1. RaPbSO6 [P312]: LDA (remark: doubtful: it includes the strain energy of another functional's geometry) formation energy from the elements -1.71 eV/atom
2. KClF2 [R-3m]: MS1 formation energy from the elements -1.73 eV/atom
3. CsNa2SbS4 [I-42m]: r²SCAN formation energy from the elements -1.03 eV/atom
4. Ca3Zn3Bi2SbH3 [R3]: LAK (remark: doubtful: it includes the strain energy of another functional's geometry) formation energy from the elements -0.46 eV/atom
5. In5P3S3 [Pmm2]: MS1 formation energy from the elements -0.38 eV/atom
6. Tl5P3S3 [Pmm2]: PET-OMat-S (machine-learned potential) formation energy from the elements 0.09 eV/atom
7. Ga4NAs2P [I-42m]: HSE06 formation energy from the elements -0.35 eV/atom
8. Al3InGa2As2P4 [C2]: r²SCAN formation energy from the elements -0.57 eV/atom
9. KNa2BiBr6 [R3]: WC (remark: doubtful: it includes the strain energy of another functional's geometry) formation energy from the elements -1.39 eV/atom
10. AuRhCu2 [P4/mmm]: HSE06 (remark: doubtful: it relaxed to a cell whose proportions differ from the given one's by over 8%) formation energy from the elements 0.04 eV/atom
11. PdPb2 [I4/mcm]: r2SCAN+SOC formation energy from the elements -0.19 eV/atom
12. Al2AsSb [I-42d]: MACE-MPA-0 (machine-learned potential) formation energy from the elements -0.30 eV/atom
13. ZrTaNb2 [Fm-3m]: HSE06 formation energy from the elements 0.12 eV/atom
14. Ti2NbSb [P4/mmm]: MS-PBEl (remark: doubtful: it includes the strain energy of another functional's geometry) formation energy from the elements -0.40 eV/atom
15. Cu3NbSe3Te [R3m]: PET-OMAD-S+D3(BJ) (machine-learned potential) formation energy from the elements -0.31 eV/atom
16. Cu3BiS2Te2 [Cmm2]: LDA (remark: doubtful: it includes the strain energy of another functional's geometry) formation energy from the elements 0.13 eV/atom